DFT results

## Pca2_1 ZrO2 (101) slab in vacuum (8 cation layers), polar axis c, 1×2 cell, with 3 × (OH⁻ added on the positive face and H⁺ added on the negative face) per 74 Å² cell
PBEsol on r2SCAN+rVV10 geometries results
remark: not checked against measurements; includes the effect of the field from its faces' net charge; the bare film is only metastable
total-energy change per pair of compensating surface charges, relative to the bare film, with H2O consumed (negative if favored): -2.378 eV

## Pca2_1 Hf0.5Zr0.5O2 (100) slab in vacuum (6 cation layers), polar axis c, Hf and Zr in alternate planes, with 2 × (O replaced by 2 F) on each face per 26 Å² cell
r2SCAN on r2SCAN+rVV10 geometries results
remark: not checked against measurements; the bare film is only metastable
energy of the exchange reaction between the bare film and HF, evolving H2O, per O replaced by 2 F (negative if exothermic): -2.259 eV

## free-standing (010) slab of antipolar orthorhombic (Pbca) HfO2 with 6 cation layers, indexed on a 10.0 × 5.2 × 5.0 Å cell, with 5 H2O taken up on each face per 50 Å² cell
PBEsol on r2SCAN+rVV10 geometries results
remark: the same calculation in r2SCAN+rVV10 missed its lab check; the bare film is only metastable
adsorption energy per H2O relative to the bare film (negative if favorable): -1.340 eV